DFT results

| Crystal | Space group | System | Theory | Remark | log₁₀(N<sub>vac</sub>/N<sub>host</sub>) for a trapped O fraction of 0.5 at T = 100 °C | log₁₀(N<sub>vac</sub>/N<sub>host</sub>) for a trapped O fraction of 0.5 at T = 400 °C | log₁₀(N<sub>vac</sub>/N<sub>host</sub>) for a trapped O fraction of 0.5 at T = 800 °C |
|---|---|---|---|---|---|---|---|
| TiC | Fm-3m | O trapped at a vacancy of Ti | DFT (r2SCAN) | not checked against measurements; the lone vacancy reconstructs, with host C displaced off the lattice sites | -53.3 | -29.4 | -18.3 |